Computed values

At the r2SCAN level, ZrFeGe3 in Pbcm shows a 4d-projected electron count per Zr site in the occupied bands of 3.2, a zirconium 4d band centre (filled states only, Fermi level at zero) of -2.38 eV, a 3d-projected electron count per Fe site in the occupied bands of 6.8, an iron 3d band centre (filled states only, Fermi level at zero) of -2.74 eV, a 4s-projected electron count per Ge site in the occupied bands of 1.4 and a germanium 4s band centre (filled states only, Fermi level at zero) of -8.67 eV.

At the r2SCAN level, CaAlTaO5 in P21/c shows a 3p-projected electron count per Al site in the occupied bands of 0.7, an aluminum 3p band centre (filled states only, valence band top at zero) of -3.07 eV, a 5d-projected electron count per Ta site in the occupied bands of 2.3, a tantalum 5d band centre (filled states only, valence band top at zero) of -3.57 eV, a 2p-projected electron count per O site in the occupied bands of 5.1 and an oxygen 2p band centre (filled states only, valence band top at zero) of -2.04 eV.

At the r2SCAN level, Mg2Cr3TiS8 in R-3m shows a 3d-projected electron count per Cr site in the occupied bands of 4.6, a chromium 3d band centre (filled states only, valence band top at zero) of -3.13 eV, a 3d-projected electron count per Ti site in the occupied bands of 2.6, a titanium 3d band centre (filled states only, valence band top at zero) of -2.85 eV, a 3p-projected electron count per S site in the occupied bands of 4.9 and a sulfur 3p band centre (filled states only, valence band top at zero) of -3.88 eV.

According to r2SCAN, Mn2FeCuN in P4/mmm has a 3d-projected electron count per Mn site in the occupied bands of 5.6, a manganese 3d band centre (filled states only, Fermi level at zero) of -2.77 eV, a 3d-projected electron count per Fe site in the occupied bands of 6.6, an iron 3d band centre (filled states only, Fermi level at zero) of -2.68 eV, a 3d-projected electron count per Cu site in the occupied bands of 9.7 and a copper 3d band centre (filled states only, Fermi level at zero) of -3.04 eV.

At the r2SCAN+rVV10 level, C2H6Ag2N12 in C2/c shows a 4d-projected electron count per Ag site in the occupied bands of 9.8, a silver 4d band centre (filled states only, valence band top at zero) of -2.59 eV, a 2p-projected electron count per C site in the occupied bands of 1.7, a carbon 2p band centre (filled states only, valence band top at zero) of -5.86 eV, a 2p-projected electron count per N site in the occupied bands of 3.3 and a nitrogen 2p band centre (filled states only, valence band top at zero) of -5.34 eV.

At the r2SCAN+U level, NaCaNpBr6 in P-31c shows a 6d-projected electron count per Np site in the occupied bands of 1.7, a 5f-projected electron count per Np site in the occupied bands of 4.2, a neptunium 5f band centre (filled states only, valence band top at zero) of -0.33 eV, a 4p-projected electron count per Br site in the occupied bands of 5.5 and a bromine 4p band centre (filled states only, valence band top at zero) of -2.39 eV.

At the r2SCAN+rVV10 level, KOsH2Cl8 in P-1 shows a 3p-projected electron count per Cl site in the occupied bands of 5.3 and a chlorine 3p band centre (filled states only, valence band top at zero) of -2.09 eV.

At the r2SCAN level, HfTiMnCo in F-43m shows a 3d-projected electron count per Co site in the occupied bands of 7.8 and a cobalt 3d band centre (filled states only, Fermi level at zero) of -2.31 eV.

According to r2SCAN, Hf3NiGa2Al3 in P-62m has a 5d-projected electron count per Hf site in the occupied bands of 3.1, a hafnium 5d band centre (filled states only, Fermi level at zero) of -2.65 eV, a 3d-projected electron count per Ni site in the occupied bands of 8.8, a nickel 3d band centre (filled states only, Fermi level at zero) of -2.86 eV, a 4s-projected electron count per Ga site in the occupied bands of 1.0 and a gallium 4s band centre (filled states only, Fermi level at zero) of -7.70 eV.

At the r2SCAN level, SrLaCuSi3 in Fmmm shows a 3p-projected electron count per Si site in the occupied bands of 3.2 and a silicon 3p band centre (filled states only, Fermi level at zero) of -2.86 eV.

At the r2SCAN+rVV10 level, In2Te3 in C2/m shows a 5s-projected electron count per In site in the occupied bands of 1.1, an indium 5s band centre (filled states only, valence band top at zero) of -5.77 eV, a 5p-projected electron count per In site in the occupied bands of 1.7, a 5s-projected electron count per Te site in the occupied bands of 1.8, a tellurium 5s band centre (filled states only, valence band top at zero) of -10.68 eV and a 5p-projected electron count per Te site in the occupied bands of 4.3.

According to r2SCAN, Y8Ge5P in I-4 has a 3p-projected electron count per P site in the occupied bands of 4.0 and a phosphorus 3p band centre (filled states only, Fermi level at zero) of -3.48 eV.

According to r2SCAN, ScZr2Co9 in R-3m has a 3d-projected electron count per Sc site in the occupied bands of 1.9, a scandium 3d band centre (filled states only, Fermi level at zero) of -2.38 eV, a 4d-projected electron count per Zr site in the occupied bands of 3.2, a zirconium 4d band centre (filled states only, Fermi level at zero) of -2.69 eV, a 3d-projected electron count per Co site in the occupied bands of 7.8 and a cobalt 3d band centre (filled states only, Fermi level at zero) of -2.66 eV.

At the r2SCAN+rVV10 level, C7H5AgN2 in P21/c shows a 4d-projected electron count per Ag site in the occupied bands of 9.8, a silver 4d band centre (filled states only, valence band top at zero) of -2.57 eV, a 2p-projected electron count per C site in the occupied bands of 2.8, a carbon 2p band centre (filled states only, valence band top at zero) of -5.21 eV, a 2p-projected electron count per N site in the occupied bands of 3.7 and a nitrogen 2p band centre (filled states only, valence band top at zero) of -4.84 eV.

According to r2SCAN, In3Ga2Sn3 in P-1 has a 5s-projected electron count per In site in the occupied bands of 1.3, an indium 5s band centre (filled states only, Fermi level at zero) of -4.65 eV, a 5p-projected electron count per In site in the occupied bands of 1.7, an indium 5p band centre (filled states only, Fermi level at zero) of -3.73 eV, a 4s-projected electron count per Ga site in the occupied bands of 1.2 and a gallium 4s band centre (filled states only, Fermi level at zero) of -5.74 eV.

According to r2SCAN, Ag2As3Se6 in C2/m has a 4d-projected electron count per Ag site in the occupied bands of 9.8, a silver 4d band centre (filled states only, Fermi level at zero) of -4.01 eV, a 4s-projected electron count per As site in the occupied bands of 1.9, an arsenic 4s band centre (filled states only, Fermi level at zero) of -10.47 eV, a 4p-projected electron count per As site in the occupied bands of 2.7 and a 4p-projected electron count per Se site in the occupied bands of 4.4.

According to r2SCAN, LaCu5Ga2 in Immm has a 5d-projected electron count per La site in the occupied bands of 2.3, a lanthanum 5d band centre (filled states only, Fermi level at zero) of -2.36 eV, a 4f-projected electron count per La site in the occupied bands of 0.2, a lanthanum 4f band centre (filled states only, Fermi level at zero) of -1.82 eV, a 3d-projected electron count per Cu site in the occupied bands of 9.7 and a copper 3d band centre (filled states only, Fermi level at zero) of -3.09 eV.

According to r2SCAN, LaBi3V4O16 in C222 has a 5d-projected electron count per La site in the occupied bands of 1.1, a lanthanum 5d band centre (filled states only, valence band top at zero) of -2.78 eV, a 4f-projected electron count per La site in the occupied bands of 0.2, a lanthanum 4f band centre (filled states only, valence band top at zero) of -1.88 eV, a 6s-projected electron count per Bi site in the occupied bands of 1.8 and a bismuth 6s band centre (filled states only, valence band top at zero) of -7.59 eV.

At the r2SCAN level, Ba2Mo3As3 in P-6m2 shows a 4p-projected electron count per As site in the occupied bands of 4.3 and an arsenic 4p band centre (filled states only, Fermi level at zero) of -2.97 eV.

At the r2SCAN+U level, BaCoNpO6 in P312 shows a 5p-projected electron count per Ba site in the occupied bands of 5.9, a barium 5p band centre (filled states only, valence band top at zero) of -10.68 eV, a 3d-projected electron count per Co site in the occupied bands of 7.1, a cobalt 3d band centre (filled states only, valence band top at zero) of -2.28 eV, a 6d-projected electron count per Np site in the occupied bands of 1.7 and a neptunium 6d band centre (filled states only, valence band top at zero) of -4.04 eV.

At the r2SCAN level, Na2PbRh2O6 in C2/m shows a 6s-projected electron count per Pb site in the occupied bands of 1.2, a lead 6s band centre (filled states only, valence band top at zero) of -7.00 eV, a 6p-projected electron count per Pb site in the occupied bands of 0.9, a lead 6p band centre (filled states only, valence band top at zero) of -4.94 eV, a 4d-projected electron count per Rh site in the occupied bands of 7.3 and a rhodium 4d band centre (filled states only, valence band top at zero) of -2.17 eV.

At the r2SCAN level, Au6Ga2Al in P-62m shows a 5d-projected electron count per Au site in the occupied bands of 9.6, a gold 5d band centre (filled states only, Fermi level at zero) of -5.06 eV, a 4s-projected electron count per Ga site in the occupied bands of 1.4, a gallium 4s band centre (filled states only, Fermi level at zero) of -6.83 eV, a 4p-projected electron count per Ga site in the occupied bands of 2.4 and a gallium 4p band centre (filled states only, Fermi level at zero) of -4.30 eV.

At the r2SCAN level, WSiO5 in C2/c shows a 5d-projected electron count per W site in the occupied bands of 3.0, a tungsten 5d band centre (filled states only, valence band top at zero) of -4.50 eV, a 3p-projected electron count per Si site in the occupied bands of 0.8, a silicon 3p band centre (filled states only, valence band top at zero) of -4.30 eV, a 2p-projected electron count per O site in the occupied bands of 5.0 and an oxygen 2p band centre (filled states only, valence band top at zero) of -2.67 eV.

According to r2SCAN+rVV10, C30H28O4S4 in P-1 has a 2p-projected electron count per C site in the occupied bands of 2.8, a carbon 2p band centre (filled states only, valence band top at zero) of -5.12 eV, a 1s-projected electron count per H site in the occupied bands of 0.7, a hydrogen 1s band centre (filled states only, valence band top at zero) of -5.64 eV, a 2p-projected electron count per O site in the occupied bands of 4.4 and an oxygen 2p band centre (filled states only, valence band top at zero) of -5.02 eV.